At the r2SCAN+U+rVV10 level, CoC2O4·2H2O in C2/c, #15 shows an avg. spin mag. moment per Co (own + induced) of 3 μ_B. According to r2SCAN+U, AtFrMnO6 in P312, #149 has an avg. spin mag. moment per Mn (own + induced) of 3 μ_B.